MgGeN2 [I-42d, tetragonal], (110) facet, film 8.3 angstroms in thickness by PET-OMAD-S (machine-learned potential) => surface energy 1.83 J/m2